DFT results

Crystal & Space group & System & Functional & Remark & Result \\
\hline
La$_{3}$Ni intermetallic & Pnma, no. 62 & (100) face, thickness t = 10.5 Å & AM05 & - & average DOS within approximately ±0.2 eV of the Fermi level 1.348 states/eV per atom \\
CoPt$_{8}$ intermetallic & I4/mmm, no. 139 & - & GAM & - & average DOS within approximately ±0.2 eV of the Fermi level 1.290 states/eV per atom; spin polarization near the Fermi level -42.88 %; max. atomic spin moment m$_{s}$ 2.252 μB \\
yttrium hafnium nitride (Y$_{5}$HfN$_{6}$) & C2/m, no. 12 & (010) face, thickness t = 5.1 Å & HSE12s & - & average DOS within approximately ±0.2 eV of the Fermi level 0.205 states/eV per atom \\
hafnium cobalt silicide (HfCoSi) & I4/mmm, no. 139 & (100) face, thickness t = 9.2 Å & DFT (LDA) & - & average DOS within approximately ±0.2 eV of the Fermi level 0.774 states/eV per atom \\
MgIn$_{2}$ intermetallic & Cm, no. 8 & (010) face, thickness t = 10.0 Å & DFT-PBEsol & doubtful & average DOS within approximately ±0.2 eV of the Fermi level 0.400 states/eV per atom \\
YScRhPt intermetallic & P4mm, no. 99 & (110) face, thickness t = 4.7 Å & DFT (LDA) & doubtful & average DOS within approximately ±0.2 eV of the Fermi level 0.693 states/eV per atom \\
Pd$_{5}$Zn$_{6}$ intermetallic & C2/m, no. 12 & (010) face, thickness t = 12.8 Å & DFT-r2SCAN & - & average DOS within approximately ±0.2 eV of the Fermi level 0.292 states/eV per atom \\
LaCoAl & Pbcm & (100) surface, 11.1 Å film & r²SCAN+rVV10 & - & average DOS within approximately ±0.2 eV of the Fermi level 0.732 states/eV per atom \\
Mn2TiS4 & C2/m & - & DFT-r2SCAN & - & average DOS within approximately ±0.2 eV of the Fermi level 0.324 states/eV per atom; spin polarization near the Fermi level 47.91 %; max. atomic spin moment m$_{s}$ 4.260 μB \\
magnesium rhodium germanide (Mg$_{2}$Rh$_{3}$Ge$_{2}$) & R$\bar{3}$m, no. 166 & (10$\bar{1}$1) face, thickness t = 10.9 Å & DFT-PBEsol & - & average DOS within approximately ±0.2 eV of the Fermi level 0.531 states/eV per atom \\
La$_{3}$Bi$_{7}$ intermetallic & - & (010) surface slab, around 13 Å in thickness & DFT-r2SCAN & - & average DOS within approximately ±0.2 eV of the Fermi level 0.544 states/eV per atom \\
MnPd$_{3}$Al$_{4}$ intermetallic & P4/mmm, no. 123 & (110) face, thickness t = 4.2 Å & DFT-HSE06 & - & average DOS within approximately ±0.2 eV of the Fermi level 0.276 states/eV per atom; spin polarization near the Fermi level -15.24 %; max. atomic spin moment m$_{s}$ 4.027 μB \\
WMn$_{2}$Ga intermetallic & Fm$\bar{3}$m, no. 225 & - & DFT (LDA) & - & average DOS within approximately ±0.2 eV of the Fermi level 0.907 states/eV per atom; Fermi velocity averaged over the Fermi surface 2.109 10⁵ m/s; spin polarization near the Fermi level -44.21 %; max. atomic spin moment m$_{s}$ 0.455 μB \\
indium selenide (In$_{2}$Se) & P6$_{3}$/mmc, no. 194 & (0001) face, thickness t = 11.3 Å & DFT-r2SCAN & - & average DOS within approximately ±0.2 eV of the Fermi level 0.240 states/eV per atom \\
Heusler ScPd$_{2}$Pb & - & (110) face, thickness t = 9.3 Å & WC & - & average DOS within approximately ±0.2 eV of the Fermi level 0.614 states/eV per atom \\
CrPd$_{5}$Au$_{6}$ intermetallic & Immm, no. 71 & (001) face, thickness t = 17.9 Å & DFT-PBEsol & not the ground state & average DOS within approximately ±0.2 eV of the Fermi level 0.757 states/eV per atom; spin polarization near the Fermi level 38.40 %; max. atomic spin moment m$_{s}$ 3.423 μB \\